We ran TASK on interstitial H near the interface of Si4O5N2 on Si(001) (0.1 Å into the Si from interface 1, bonded to 1 N at charge +1, bonded to 1 Si at charge -1) (remark: one site in one model; shallow levels aren't counted) and found that its equilibrium charge state at EF = E_VBM of Si is 1 e and its charge state of lowest formation energy at the Si conduction band minimum is -1 e.
When a Si dangling bond (backed by three Si) near the interface of HfO2/nitrided SiO2 on Si(001) (0.5 Å deep in Si, interface 4, bottom Si(001)/SiO2 interface) is calculated with hybrid DFT (HSE06) (remark: one site in one model; shallow levels aren't counted), the equilibrium charge state at EF = E_VBM of Si is 1 e and the charge state of lowest formation energy at the Si conduction band minimum is -1 e.
When an O3≡Si• dangling bond near the SiO2/Si(110) interface (in the amorphous SiO2, 4.3 Å away from interface 2) is calculated with hybrid DFT (HSE06) (remark: one site in one model; shallow levels aren't counted), the equilibrium charge state at EF = E_VBM of Si is 1 e and the charge state of lowest formation energy at the Si conduction band minimum is 0.00 e.
We ran HISS on an N vacancy with added O near the interface of Si3N4 on Si(001) (0.1 Å into the Si from interface 1) (remark: one site in one model; shallow levels aren't counted) and found that its equilibrium charge state at EF = E_VBM of Si is 1 e and its charge state of lowest formation energy at the Si conduction band minimum is 0.00 e.
When an unsaturated bond on a Si atom bonded to three other Si atoms, close to the interface of Al2O3 on Si(001) (0.6 Å deep in Si, interface 2, bottom Si(001)/Al2O3 interface) is calculated with hybrid DFT (HSE06) (remark: one site in one model; shallow levels aren't counted), the equilibrium charge state at EF = E_VBM of Si is 1 e and the charge state of lowest formation energy at the Si conduction band minimum is -1 e.